DFT results

ferroelectric o-phase (Pca21) Hf0.5Zr0.5O2 (001) layer between two grounded Mo (110) contacts, 8 cation layers, chemically ordered alloy, body-centered cubic Mo strained into lattice match with the film, sharp-interface monodomain model, P relative to Fm-3m fluorite, top-interface O excess of 1/6 per terminating cation, polarized from bottom to top
functional: LDA on r2SCAN+rVV10 geometries
remark: the same calculation in HSE06 missed its lab check
conduction-band offset from the electrode Fermi level (P away from the interface): 1.35 eV
electron SBH at the interface on the head side of the polarization vector: 1.25 eV
hole injection barrier at the electrode from which the polarization points away: 2.65 eV
Φp (P pointing toward the interface): 2.74 eV

hydrogen-transfer step HCOOH* + Me-amd* → HCOO* + HMe-amd* over Ni(111), HMe-amd: N,N'-dimethylacetamidine, Me-amd: N,N'-dimethylacetamidinate
functional: rev-vdW-DF2
transition-state O–H bond length for the bond being broken: 1.02 Å
N-H bond length in the transition state (forming bond): 1.84 Å
TS imaginary mode frequency with a frozen slab (absolute value): 116 1/cm
transition-state net Bader charge of the adsorbate: -0.67 e
ΔZPE‡ (forward): -0.03 eV

t-ZrO2 (001) slab in vacuum (P42/nmc, 6 cation layers), HCl adsorbed on both surfaces at 2 per 26 Å² each, indexed to lattice parameters 3.6, 3.6 and 5.2 Å
functional: one-shot HSE06 on r2SCAN+rVV10 orbitals and geometries
remark: this method missed its lab check; sensitive to the arrangement of H; the k-mesh can miss a band edge
E_vac − E_VBM(bulk) averaged over both surfaces: 9.95 eV

gas-phase reaction MoO2Br2 + H2 → MoO2HBr + HBr
functional: r2SCAN-D4//PBE0-D3(BJ)
remark: not checked against measurements
reaction enthalpy ΔHr at T = 298 K: 141.3 kJ/mol

3C polytype of SiC (F-43m) with tin substituting for 3.7% of the carbon at a dopant density of 1.8×10²¹ cm⁻³, neutral dopants in a periodic supercell, undoped r2SCAN lattice parameters, without SOC
functional: LAK on r2SCAN geometries
remark: not checked against measurements; the valence band edge is ill-defined
ΔE on doping of the lowest split VBM level: -0.280 eV
lowest-sublevel spectral weight of the split valence band edge Ev: 74 %
energy shift upon doping of the second-lowest component of the split valence band maximum: 1.544 eV
spectral weight w of the second-lowest-lying state split from the VB edge: 19 %

the product complex of the gas-phase ligand exchange Ir(CH2CHCH2)(CO)3 + SiH2Cl2 → IrCl(CO)3 + SiH2ClCH2CHCH2, singlet
functional: r2SCAN-D4//ωB97X-D3(BJ)
remark: not checked against measurements
relative enthalpy ΔH at 298 K (isolated reactants taken as zero): -9.2 kJ/mol

gaseous GeHFCl, name: chlorofluorogermyl radical
functional: B2GP-PLYP-D3(BJ)//ωB97X-D3(BJ)
remark: not checked against measurements
ionisation energy (vertical): 9.65 eV
adiabatic ionization potential: 8.48 eV
EA_v: 1.99 eV
adiabatic electron affinity (AEA): 2.80 eV
vertical electron detachment energy of the anion: 3.37 eV

Si (elemental silicon), S at a substitutional site (SSi), overall spin moment 1 μB when the defect charge is +1, 0 μB when it is 0
functional: DD-r2SCAN
remark: such values missed their lab check
vertical optical emission energy, conduction band to defect, charge +1 before capture: 0.27 eV
vertical optical ionization energy, electron to the conduction band, initial charge state 0: 0.31 eV
vertical emission energy for radiative hole capture at charge state 0: 0.84 eV
E_opt (vertical), hole photoionization to the valence band from charge +1: 0.88 eV

NiAl [Pm-3m], B trapped at a vacancy of Ni, B next to 8 Al and 6 Ni
functional: r²SCAN
Bader charge on B: -1.96 e
B Bader volume: 16.4 Å3

InP (space group F-43m) doped with S to 1.2×10²¹ cm⁻³ (6.25% substitution of P), ordered doping with neutral centers, lattice parameters constrained to undoped r2SCAN+rVV10 values, excluding spin-orbit coupling
functional: r²SCAN
remark: not checked against measurements
number of free electrons per dopant atom: 1

gaseous WF4, name: tungsten tetrafluoride
functional: binary-encounter-Bethe (BEB) theory on Hartree-Fock orbitals with an ωB97M-V threshold
remark: not checked against measurements; Hartree-Fock's electronic state may differ from DFT's
peak electron-impact TICS: 7.43 Å²
incident electron energy at maximum ionization cross section: 116 eV

Ne + Re system (two neutral atoms in free space), pair energy minus the sum of the isolated-atom energies, lowest state found
functional: scalar-relativistic CCSD(T)
remark: not checked against measurements; lacks spin-orbit coupling, which matters here
interatomic potential at 2.6 Å: 0.329 eV
interatomic potential at 2.8 Å: 0.180 eV
interatomic potential at 3 Å: 0.093 eV
interatomic potential at 3.25 Å: 0.035 eV

amorphous 2:2:1 indium-gallium-zinc oxide, O atom (bonded to 2 In and 1 Ga; 3.59 Å from the defect) at interstitial H (charge -1; as a hydroxyl; nearest metals Ga at 2.7 Å, In at 2.7 Å, In at 2.8 Å, In at 2.9 Å and In at 3.1 Å)
functional: HSE06 on r2SCAN geometries
remark: such values missed their lab check; a learned potential made the glass; metals trap two of the electrons, and in HSE06 such forms are almost never as stable as charge +1
¹⁷O QCC (C_Q): 4.59 MHz

non-crystalline In-Zn oxide of metal composition In:Zn = 5:1, H atom (neighbours In at 1.92 Å (which has 5 O), In at 1.92 Å (5 O), In at 2.10 Å (5 O); nearest O at 2.35 and 2.43 Å) at interstitial H (charge -1; as H on metal; nearest metals In at 1.9 Å, In at 1.9 Å, In at 2.1 Å, In at 3.0 Å and In at 3.2 Å)
functional: LAK on r2SCAN geometries
remark: such values missed their lab check, which had only other elements; a learned potential made the glass; usually not the lowest form at this charge
NQCC C_Q for ²H: -0.041 MHz
asymmetry ηQ of the quadrupole coupling tensor: 0.41

gaseous As(vinyl)2, name: divinylarsenic
functional: ωB97M-V//ωB97X-D3(BJ)
As 4p character of the vertically ionized orbital: 68 %
C 2p character of the vertically ionized orbital: 31 %
RMS radius of the vertically ionized orbital: 2.1 Å

bare Mo(110) surface, MoCl5 adsorbed on a full inhibitor layer of pinacolborane (bound by HBpin → BC6H12O2* + ½ H2; 2.6 per nm²), 1.54 nm² supercell
functional: r2SCAN+rVV10
remark: not checked against measurements; the adsorbed precursor is ionized, so this holds only at about one per cell
ΔE_ads for the molecularly adsorbed state (negative = stable): -2.23 eV